Computed values

Th2Au2Cd [P4/mbm, no. 127] | r²SCAN | mass per unit volume: 12.62 g/cm³ | energy relative to competing phases: -21 meV/atom | atomisation energy per atom: 4.58 eV atom⁻¹ | density of states at the Fermi level: 0.66 per eV per atom
Th2Pd [I4/mcm, no. 140] | r2SCAN+rVV10 | mass per unit volume: 12.06 g/cm³ | energy relative to competing phases: -6 meV/atom | atomisation energy per atom: 6.22 eV atom⁻¹ | density of states at the Fermi level: 0.98 per eV per atom
Sc5HfC4 [C2/m] | r²SCAN | mass per unit volume: 4.82 g/cm³ | energy relative to competing phases: 20 meV/atom | atomisation energy per atom: 6.38 eV atom⁻¹ | density of states at the Fermi level: 0.19 per eV per atom
Mg3NiO4 [Pm-3m, no. 221] | r2SCAN+U+rVV10 | mass per unit volume: 4.41 g/cm³ | energy relative to competing phases: -5 meV/atom
NiOsO4 [Cmmm] | r²SCAN | mass per unit volume: 8.51 g/cm³ | energy relative to competing phases: -36 meV/atom | atomisation energy per atom: 5.19 eV atom⁻¹ | density of states at the Fermi level: 0.29 per eV per atom
Ag3AsSe3 [R3c, no. 161] | r²SCAN | mass per unit volume: 6.29 g/cm³ | energy relative to competing phases: 18 meV/atom | atomisation energy per atom: 2.86 eV atom⁻¹
NaSi [C2/c] | r2SCAN+rVV10 | mass per unit volume: 1.82 g/cm³ | energy relative to competing phases: -62 meV/atom | atomisation energy per atom: 3.04 eV atom⁻¹
ZrP (zirconium monophosphide) [Fm-3m, no. 225] | r2SCAN+rVV10 | mass per unit volume: 5.52 g/cm³ | atomisation energy per atom: 6.29 eV atom⁻¹ | density of states at the Fermi level: 0.448 per eV per atom [measured: density = 5.43 g/cm³ (α, X-ray)]
Ti3Ta2C4 [C2/m] | r²SCAN | mass per unit volume: 8.84 g/cm³ | energy relative to competing phases: 35 meV/atom | atomisation energy per atom: 7.60 eV atom⁻¹ | density of states at the Fermi level: 0.28 per eV per atom
UPdSb2 [P4/nmm, no. 129] | r2SCAN+rVV10 | mass per unit volume: 10.50 g/cm³ | energy relative to competing phases: -1 meV/atom | atomisation energy per atom: 4.63 eV atom⁻¹ | density of states at the Fermi level: 0.67 per eV per atom
NaTmMo2O8 [P4/nnc, no. 126] | r²SCAN | mass per unit volume: 5.68 g/cm³ | energy relative to competing phases: 25 meV/atom
Hg2ZnTe3 [Cc, no. 9] | r²SCAN | mass per unit volume: 7.14 g/cm³ | energy relative to competing phases: 6 meV/atom | atomisation energy per atom: 1.85 eV atom⁻¹
BaBi2O4 [C2/m] | r²SCAN | mass per unit volume: 6.83 g/cm³
Y16Hf4N21 [P1], no spin | r²SCAN | mass per unit volume: 6.99 g/cm³ | atomisation energy per atom: 6.55 eV atom⁻¹ | density of states at the Fermi level: 0.078 per eV per atom
La7Cu16ZnO32 [P1, no. 1] | HSE | mass per unit volume: 6.45 g/cm³ | energy relative to competing phases: 50 meV/atom
Mg2RhZn3 [R-3m, no. 166] | r²SCAN | mass per unit volume: 6.15 g/cm³ | energy relative to competing phases: -69 meV/atom | atomisation energy per atom: 2.61 eV atom⁻¹ | density of states at the Fermi level: 0.38 per eV per atom
Mn3Fe8Si5 [Pm-3m, no. 221] | r²SCAN | mass per unit volume: 7.35 g/cm³ | energy relative to competing phases: 86 meV/atom | atomisation energy per atom: 4.61 eV atom⁻¹ | density of states at the Fermi level: 0.36 per eV per atom
CoNiSi4 [P4/mmm, no. 123] | r²SCAN | mass per unit volume: 5.04 g/cm³ | energy relative to competing phases: -27 meV/atom | atomisation energy per atom: 5.09 eV atom⁻¹ | density of states at the Fermi level: 0.17 per eV per atom
Nd2Nb3Si4 [P21/c] | r²SCAN | mass per unit volume: 6.63 g/cm³ | energy relative to competing phases: -2 meV/atom | density of states at the Fermi level: 0.51 per eV per atom
Sc3SiN2 [P63/mmc] | r2SCAN+rVV10 | mass per unit volume: 3.85 g/cm³ | energy relative to competing phases: 99 meV/atom | atomisation energy per atom: 6.21 eV atom⁻¹ | density of states at the Fermi level: 0.18 per eV per atom
La8Ga7AlO24 [P-1] | HSE | mass per unit volume: 7.15 g/cm³ | energy relative to competing phases: 16 meV/atom
YMoO3 [Pnma] | r2SCAN+U | mass per unit volume: 6.25 g/cm³ | energy relative to competing phases: -22 meV/atom
Ti3PtC [R-3c, no. 167] | r²SCAN | mass per unit volume: 8.22 g/cm³ | energy relative to competing phases: -33 meV/atom | atomisation energy per atom: 6.41 eV atom⁻¹ | density of states at the Fermi level: 0.30 per eV per atom
Pr3Ni4Ge4 [Immm, no. 71] | r²SCAN | mass per unit volume: 7.61 g/cm³ | energy relative to competing phases: -3 meV/atom | density of states at the Fermi level: 0.71 per eV per atom